Formula, Symmetry, Case, Theory, Remark, Result
amorphous phase of In-Ga-Zn-O with 3:1:1 cation stoichiometry, -, "In atom (bonded to 6 O; 3.08 Å from the defect) at interstitial H (charge +1; as a hydroxyl; nearest metals Zn at 2.4 Å, In at 2.6 Å, Ga at 2.7 Å, In at 3.1 Å and In at 3.1 Å)", HSE06 on r²SCAN geometries, "such values missed their lab check, which had only other elements; a learned potential made the glass", ¹¹⁵In quadrupole coupling C_Q (eQV_zz/h) 285 MHz
amorphous phase of In-Ga-Zn-O with 2:3:1 cation stoichiometry, -, metal with a share of the trapped electrons at interstitial H (charge -1; with two electrons trapped on metals), HSE06 ΔSCF on r²SCAN geometries, not checked against measurements; a learned potential made the glass; most sites may ionize in a larger cell; some sites include a lasting rearrangement of the glass; most sites are probably less stable than at charge +1, 1σ spread of the In 3d core-level binding-energy shift over 7 sites where that atom is In 0.33 eV
solid Ga(acac)3, -, "molecular crystal, space group P21/c, 4 formula units per primitive cell, hypothetical packing copied from the Al analogue", rev-vdW-DF2, -, mass density 1.515 g/cm3; unit-cell length along the unique axis 7.422 Å
AuAl, "P21/m, monoclinic", "point defect Al_i, β = 92°", PBEsol + transition-state theory with r²SCAN vibrations, the same calculation in r2SCAN missed its lab check on diffusion in compounds; the barrier is too low for transition-state theory; a lower path may exist, "lg D of the migrating defect in the [010] direction (b axis), D in cm² s⁻¹, 300 °C -4.6"
"free-standing monolayer 1H-MoS2 with a 21.8°, Mo-Mo-bonded 5-7 tilt boundary and one adsorbed Al atom", -, -, rev-vdW-DF2 on r²SCAN+rVV10 geometries, not checked against measurements; the top is a crossing of two electronic states; a trap on the path costs more to leave; assumes that the spin changes freely; leaving the opening costs more; this method shows no barrier at that structure, "Eb for penetration through the sheet, from the landing site -0.06 eV"
rutile SnO2, -, "interstitial Na diffusion, path: the lowest for long-range travel along one line, charge +1", HSE, not checked against measurements, migration energy ΔEm 0.24 eV; migration volume (positive if pressure raises the barrier) 1.0 Å^3; strain derivative of the migration barrier for biaxial strain in the (001) plane (tensile positive) -28 meV/%; slope of the hopping barrier versus tensile strain for uniaxial loading along [100] -6 meV/%
gas-phase reaction GeH3(tBu) → GeH4 + Me2C=CH2, -, -, transition-state theory on ωB97M(2)//PBE0-D3(BJ), not checked against measurements, log10 k∞ (s⁻¹) at 200 °C -31.6; log10 k∞ (s⁻¹) at 300 °C -23.7; log10 k∞ (s⁻¹) at 400 °C -18.2
a Si dangling bond (backed by two O and one Si) near the interface of SiO2 on Si(111), -, "1.4 Å into the amorphous SiO2 from interface 1, total charge 0, reaction: Si• + NH3 → Si-NH2 + H", r²SCAN, "one path at one site in one model; the released atom ends up bonded, not free; an end point may not be fully relaxed; more than one step, with one saddle converged; not checked against measurements", activation energy of the forward reaction 0.13 eV
gaseous WF4⁻, -, "doublet, anion of: tungsten tetrafluoride", ωB97X-D3(BJ), -, W Hirshfeld charge 0.20 e; net charge on each F atom from Hirshfeld population analysis -0.30 e; Hirshfeld spin population ρ_spin(W) 0.85; Hirshfeld spin density on each fluorine atom 0.04
unfunctionalized Cu2O(111), -, "ordered monolayer of the thiol C12H10S (R-SH → RS* + H*, R = biphenyl-4-yl, H* on a surface anion), grafting density 3.23 molecules/nm², 1 per simulation cell", rev-vdW-DF2, not checked against measurements; a non-stoichiometric surface may be more stable; includes a rearrangement of the surface, grafting energy per molecule from the vapour onto the ungrafted surface (favourable when negative) -2.51 eV; reaction energy per unit area relative to the uncoated surface and gas-phase molecules (negative = favorable) -8.1 eV/nm²
AlCl3 adsorbed on bare In0.5Ga0.5As(110), -, "coverage 0.69 per nm², intact", HSE06-D3//r²SCAN+rVV10, the same calculation in r2SCAN+rVV10 missed its lab check; the alloy is an ordered stand-in, adsorption energy relative to ½ Al2Cl6 -1.73 eV
gas-phase electron-impact dissociative ionization IrCl2Br2 + e⁻ → Cl⁺ + IrClBr2 + 2e⁻, -, -, PBE0-D3(BJ)//ωB97X-D3(BJ), not checked against measurements; a ground state's spin is unsure, "Eth (thermochemical, 0 K) 15.27 eV"
gas-phase ion-pair formation e⁻ + B(CH2SiMe3)Cl2 → B(CH2SiMe3)Cl⁺ + Cl⁻ + e⁻, -, -, B2GP-PLYP-D3(BJ)//ωB97X-D3(BJ), not checked against measurements, "Eth (thermochemical, 0 K) 7.67 eV"
SiF4 adsorbed on Si-terminated TaSi2(10-12), -, -, rev-vdW-DF2, this method missed its lab check on binding energies, harmonic Gibbs free energy of adsorption at 10 Pa and 200 °C 0.85 eV; harmonic Gibbs free energy of adsorption at 10 Pa and 300 °C 1.06 eV; harmonic Gibbs free energy of adsorption at 10 Pa and 400 °C 1.26 eV
"single Al adatom at an A-type step on Al(111) with 50% Ge in the edge row, at every other site", -, -, transition-state theory on PBEsol with r²SCAN+rVV10's prefactor, "the same calculation in r2SCAN+rVV10 missed its lab check on barriers; the adatom is metastable, as it's lower once it enters or rearranges the surface; the added element's arrangement is assumed; the prefactor is assumed, and may be tenfold off; only a scale, as the barrier is under 3 kT", step-down rate per path via exchange with a step-edge atom at 250 °C 1.5e+11 s⁻¹; step-down rate per path via exchange with a step-edge atom at 400 °C 2.9e+11 s⁻¹
a-Si3N4 surface bearing 4.3 NH2 groups and 4.3 NH groups per nm², -, "MoCl5 adsorbed on a full inhibitor layer of trichloro(propyl)silane (bound by Si(nPr)Cl3 + H* → SiC3H7Cl2* + HCl; 2.6 per nm²), less one molecule per cell,, 1.16 nm² surface unit cell", r²SCAN+rVV10, not checked against measurements; one patch of a glass that a learned potential made; the slab has a lower form, "molecular E_ads, negative for exothermic adsorption -0.76 eV"